Simulation summary

Calculations on hexagonal Al$_3$Ni$_2$PdHf$_3$(10-10) surface (space group P-62m, #189) (6.0 Å film) with PBEsol yield a work function of 4.06 eV.
Calculations on the point defect V$_\text{Se}^{0}$ (site 3 of 4) in monoclinic PtHf$_3$S$_4$Se$_4$ (space group Cm, #8) (24-atom cell, from the pure elements) with r²SCAN+D3(BJ) yield a formation energy E$_f$ of 1.94 eV.
With HSE06, we obtain for the point defect Cl$_\text{O}$ (site 1 of 2) in orthorhombic VCa$_2$O$_3$ (space group Immm, #71) (1 in 24) a lattice parameter a of 3.295 Å, a unit-cell parameter b of 4.711 Å, a c-axis length of 9.800 Å, an average distance from the dopant site to its 6 nearest neighbors of 2.525 Å and a change in average atomic volume of 2.838 %.
With vdW-DF2, we obtain for Al substituting for Fe in Fe2Co3Pt3 (space group Pmmm) (1 in 8) (remark: doubtful: it includes the strain energy of another functional's geometry) an energy of substitution of -1.38 eV.